Computed values

Formula	Case	Functional	Remark	Result
bare Rh(111)	ordered monolayer of the phosphonic acid C18H39O3P (R-PO(OH)2 → RPO3* + H2, R = octadecyl)	r2SCAN+rVV10 on rev-vdW-DF2 geometries	not checked against measurements; a small difference, which magnifies errors	ΔE_rxn per additional molecule for a coverage change from 3.22 to 4.02 nm⁻² (exothermic if negative) -2.8 eV; ΔE_rxn per additional molecule for a coverage change from 4.02 to 4.60 nm⁻² (exothermic if negative) -2.1 eV
pristine anatase TiO2(101)	ordered monolayer of the phosphonic acid C7H9O3P (R-PO(OH)2 → RPO3H* + H*, R = benzyl, H* on a surface anion)	BEEF-vdW on rev-vdW-DF2 geometries	not checked against measurements; a small difference, which magnifies errors; at one density or more, protons moved, so the layer isn't quite the equation's product	ΔE_rxn per additional molecule for a coverage change from 2.58 to 3.45 nm⁻² (exothermic if negative) -2.0 eV; ΔE_rxn per additional molecule for a coverage change from 3.45 to 5.17 nm⁻² (exothermic if negative) 0.7 eV